First-principles data

Task: estimate the r²SCAN+rVV10 result for BaScTe₃ [#62].
Answer: ⟨q_Bader⟩(Ba) 1.38 e, ⟨q_Bader⟩(Sc) 1.67 e and ⟨q_Bader⟩(Te) -1.02 e

Q: What does r²SCAN give for Y₃Ni₂PdIn₃ [#189]?
A: The ⟨q_Bader⟩(Y) is 1.61 e, the ⟨q_Bader⟩(Ni) is -1.28 e, the ⟨q_Bader⟩(Pd) is -1.16 e and the ⟨q_Bader⟩(In) is -0.38 e.

Q: What does r²SCAN+rVV10 give for Cs₅AgBr₄ [#139]?
A: The ⟨q_Bader⟩(Cs) is 0.81 e, the ⟨q_Bader⟩(Ag) is -0.70 e and the ⟨q_Bader⟩(Br) is -0.84 e.

Q: What does r²SCAN give for ordered W₀.₈₇₅Mo₀.₁₂₅ [#166]?
A: The ⟨q_Bader⟩(W) is -0.02 e and the ⟨q_Bader⟩(Mo) is 0.16 e.

Q: What does r²SCAN+rVV10 give for rock-salt barium selenide [#225]?
A: The ⟨q_Bader⟩(Ba) is 1.44 e and the ⟨q_Bader⟩(Se) is -1.44 e.

Q: What does r²SCAN give for Ti₃Rh₂Zn₃ [#189]?
A: The ⟨q_Bader⟩(Ti) is 1.39 e, the ⟨q_Bader⟩(Rh) is -1.57 e and the ⟨q_Bader⟩(Zn) is -0.34 e.

Q: What does r²SCAN give for LiTb₂CuO₂Se₂ [#115]?
A: The ⟨q_Bader⟩(Li) is 0.87 e, the ⟨q_Bader⟩(Tb) is 2.11 e, the ⟨q_Bader⟩(Cu) is 0.25 e, the ⟨q_Bader⟩(O) is -1.39 e and the ⟨q_Bader⟩(Se) is -1.28 e.

Q: What does r²SCAN+rVV10 give for Fr₂MnTe₂ [#72]?
A: The ⟨q_Bader⟩(Fr) is 0.76 e, the ⟨q_Bader⟩(Mn) is 0.90 e and the ⟨q_Bader⟩(Te) is -1.21 e.

Q: What does r²SCAN+rVV10 give for CuSn₃As₄ [#31]?
A: The ⟨q_Bader⟩(Cu) is 0.22 e, the ⟨q_Bader⟩(Sn) is 0.73 e and the ⟨q_Bader⟩(As) is -0.60 e.

Q: What does r²SCAN give for Hf₃Ni₁₂Zn [#123]?
A: The ⟨q_Bader⟩(Hf) is 1.59 e, the ⟨q_Bader⟩(Ni) is -0.42 e and the ⟨q_Bader⟩(Zn) is 0.31 e.

Task: estimate the r²SCAN result for VRh3Ga2 [P4/mmm].
Answer: ⟨q_Bader⟩(V) 1.15 e, ⟨q_Bader⟩(Rh) -0.81 e and ⟨q_Bader⟩(Ga) 0.63 e

Q: What does r²SCAN+U give for CoPtSbO₆ [#163]?
A: The ⟨q_Bader⟩(Co) is 1.56 e, the ⟨q_Bader⟩(Pt) is 1.75 e, the ⟨q_Bader⟩(Sb) is 3.01 e and the ⟨q_Bader⟩(O) is -1.05 e.

Q: What does r²SCAN give for Ca₃B₆O₁₁(OH)₂ [#2]?
A: The ⟨q_Bader⟩(Ca) is 1.66 e, the ⟨q_Bader⟩(H) is 0.61 e, the ⟨q_Bader⟩(B) is 2.43 e and the ⟨q_Bader⟩(O) is -1.60 e.

Q: What does r²SCAN give for Ti2MnRh2CuAl2 [P-4m2]?
A: The ⟨q_Bader⟩(Ti) is 1.41 e, the ⟨q_Bader⟩(Mn) is -0.76 e, the ⟨q_Bader⟩(Rh) is -2.28 e, the ⟨q_Bader⟩(Cu) is -0.80 e and the ⟨q_Bader⟩(Al) is 1.65 e.

Q: What does r²SCAN give for Ti2NbTe [P4/mmm]?
A: The ⟨q_Bader⟩(Ti) is 0.83 e, the ⟨q_Bader⟩(Nb) is -0.43 e and the ⟨q_Bader⟩(Te) is -1.24 e.

Task: estimate the r²SCAN result for SmIr2Si2 [P4/nmm].
Answer: ⟨q_Bader⟩(Sm) 1.68 e, ⟨q_Bader⟩(Ir) -1.88 e and ⟨q_Bader⟩(Si) 1.04 e

Task: estimate the r²SCAN result for FeCu₂ [#139].
Answer: ⟨q_Bader⟩(Fe) 0.27 e and ⟨q_Bader⟩(Cu) -0.14 e

Task: estimate the r²SCAN result for KH₂C₁₀O₈S₄ [#2].
Answer: ⟨q_Bader⟩(K) 0.91 e, ⟨q_Bader⟩(H) 0.66 e, ⟨q_Bader⟩(C) 0.59 e, ⟨q_Bader⟩(O) -1.24 e and ⟨q_Bader⟩(S) 0.46 e

Q: What does r²SCAN give for RbScW₂O₈ (rubidium scandium double tungstate) [#164]?
A: The ⟨q_Bader⟩(Rb) is 0.90 e, the ⟨q_Bader⟩(Sc) is 2.21 e, the ⟨q_Bader⟩(W) is 2.96 e and the ⟨q_Bader⟩(O) is -1.13 e.

Q: What does r²SCAN+rVV10 give for C₁₄H₁₆N₂O₆Zn [#2]?
A: The ⟨q_Bader⟩(N) is -1.34 e, the ⟨q_Bader⟩(H) is 0.20 e, the ⟨q_Bader⟩(Zn) is 1.39 e, the ⟨q_Bader⟩(C) is 0.40 e and the ⟨q_Bader⟩(O) is -1.27 e.

Q: What does r²SCAN+rVV10 give for C3H9N9O [P21]?
A: The ⟨q_Bader⟩(C) is 1.81 e, the ⟨q_Bader⟩(H) is 0.50 e, the ⟨q_Bader⟩(O) is -1.27 e and the ⟨q_Bader⟩(N) is -0.96 e.

Task: estimate the r²SCAN result for NbPdCu [#187].
Answer: ⟨q_Bader⟩(Nb) 1.08 e, ⟨q_Bader⟩(Pd) -0.82 e and ⟨q_Bader⟩(Cu) -0.27 e

Task: estimate the r²SCAN result for Y₃Pd₃Zn [#63].
Answer: ⟨q_Bader⟩(Y) 1.65 e, ⟨q_Bader⟩(Pd) -1.59 e and ⟨q_Bader⟩(Zn) -0.19 e

Task: estimate the r²SCAN+U+rVV10 result for KCuPuCl₆ [#2].
Answer: ⟨q_Bader⟩(K) 0.87 e, ⟨q_Bader⟩(Cu) 0.83 e, ⟨q_Bader⟩(Pu) 2.22 e and ⟨q_Bader⟩(Cl) -0.65 e

Q: What does r²SCAN+rVV10 give for Y₃NiTe [#12]?
A: The ⟨q_Bader⟩(Y) is 1.19 e, the ⟨q_Bader⟩(Ni) is -1.96 e and the ⟨q_Bader⟩(Te) is -1.61 e.

Q: What does r²SCAN give for BaSrPt₄Sn₂ [#187]?
A: The ⟨q_Bader⟩(Ba) is 1.35 e, the ⟨q_Bader⟩(Sr) is 1.46 e, the ⟨q_Bader⟩(Pt) is -0.99 e and the ⟨q_Bader⟩(Sn) is 0.58 e.

Task: estimate the r²SCAN+rVV10 result for (H₃O)₂ZrF₆ [#15].
Answer: ⟨q_Bader⟩(Zr) 2.89 e, ⟨q_Bader⟩(O) -1.27 e, ⟨q_Bader⟩(H) 0.70 e and ⟨q_Bader⟩(F) -0.76 e

Q: What does r²SCAN+rVV10 give for Fr₂TlAlCl₆ [#225]?
A: The ⟨q_Bader⟩(Fr) is 0.89 e, the ⟨q_Bader⟩(Tl) is 0.76 e, the ⟨q_Bader⟩(Al) is 2.47 e and the ⟨q_Bader⟩(Cl) is -0.84 e.

Task: estimate the r²SCAN+rVV10 result for RbKSiSe₃ [#12].
Answer: ⟨q_Bader⟩(Rb) 0.82 e, ⟨q_Bader⟩(K) 0.82 e, ⟨q_Bader⟩(Si) 2.23 e and ⟨q_Bader⟩(Se) -1.29 e

Q: What does r²SCAN give for Zr₂CuIn₃ [#8]?
A: The ⟨q_Bader⟩(Zr) is 1.16 e, the ⟨q_Bader⟩(Cu) is -0.60 e and the ⟨q_Bader⟩(In) is -0.58 e.

Q: What does r²SCAN give for Co₂Rh₃Pt₄ [#12]?
A: The ⟨q_Bader⟩(Co) is 0.64 e, the ⟨q_Bader⟩(Rh) is 0.06 e and the ⟨q_Bader⟩(Pt) is -0.37 e.

Task: estimate the r²SCAN result for Nb₂Pt₉Cu [#123].
Answer: ⟨q_Bader⟩(Nb) 1.74 e, ⟨q_Bader⟩(Pt) -0.43 e and ⟨q_Bader⟩(Cu) 0.42 e